At the DFT-r2SCAN level, Co3Ni2 [R-3m, no. 166] shows a d_NN(Co–Co) of 2.45 Å and a d_NN(Ni–Ni) of 2.46 Å. According to DFT-r2SCAN, Sc4FeGa12 [Im-3m, no. 229] has a Fe–Ga nearest-neighbor distance of 2.37 Å, a d_NN(Ga–Ga) of 2.72 Å and a Sc–Ga nearest-neighbor distance of 2.93 Å. According to DFT-r2SCAN, MgSnTeO6 [P321] has a Te–O nearest-neighbor distance of 1.91 Å, a Sn–O nearest-neighbor distance of 2.04 Å and a Mg–O nearest-neighbor distance of 2.07 Å. At the DFT-r2SCAN level, Ca6Al2NF [Fm-3m] shows a Ca–N nearest-neighbor distance of 2.36 Å, a Ca–F nearest-neighbor distance of 2.54 Å and a Ca–Al nearest-neighbor distance of 3.47 Å. At the DFT-r2SCAN level, Zn5Al [C2/m, no. 12] shows a d_NN(Zn–Zn) of 2.71 Å and a Zn–Al nearest-neighbor distance of 2.73 Å. At the DFT-r2SCAN level, Hf2In [I4/mmm, no. 139] shows a Hf–In nearest-neighbor distance of 3.05 Å. According to DFT-r2SCAN, Ni5GaS [P4/mmm, no. 123] has a Ni–S nearest-neighbor distance of 2.23 Å, a Ni–Ga nearest-neighbor distance of 2.51 Å and a d_NN(Ni–Ni) of 2.51 Å. At the r2SCAN+rVV10 level, Tl2NdSmSe4 [P2/m, no. 10] shows a Sm–Se nearest-neighbor distance of 2.93 Å, a Nd–Se nearest-neighbor distance of 2.96 Å and a Tl–Se nearest-neighbor distance of 3.29 Å. According to r2SCAN+rVV10, La2YSb3 [Immm, no. 71] has an Y–Sb nearest-neighbor distance of 3.14 Å and a La–Sb nearest-neighbor distance of 3.22 Å. According to r2SCAN+rVV10, K3NpSe4 [P2/c, no. 13] has a Np–Se nearest-neighbor distance of 2.70 Å and a K–Se nearest-neighbor distance of 3.15 Å. According to r2SCAN+rVV10, C30H18F4 [P-1, no. 2] has a C–H nearest-neighbor distance of 1.08 Å, a d_NN(C–C) of 1.34 Å and a C–F nearest-neighbor distance of 1.35 Å. According to r2SCAN+rVV10, Li3Y2NpTe6 [C2/m] has a Li–Te nearest-neighbor distance of 3.00 Å, an Y–Te nearest-neighbor distance of 3.08 Å and a Np–Te nearest-neighbor distance of 3.14 Å. At the DFT-r2SCAN level, Ni2GaAl4 [R-3m] shows a Ni–Ga nearest-neighbor distance of 2.35 Å and a Ni–Al nearest-neighbor distance of 2.39 Å. At the DFT-r2SCAN level, KAc(NH2)4 [C2/c, no. 15] shows a N–H nearest-neighbor distance of 1.02 Å, an Ac–N nearest-neighbor distance of 2.58 Å and a K–N nearest-neighbor distance of 2.88 Å. At the r2SCAN+rVV10 level, Ga4HCl6 [Pmn2_1, no. 31] shows a Ga–H nearest-neighbor distance of 1.54 Å and a Ga–Cl nearest-neighbor distance of 2.21 Å. According to r2SCAN+rVV10, C12H10CdN2O8 [P2/c] has a Cd–O nearest-neighbor distance of 2.26 Å.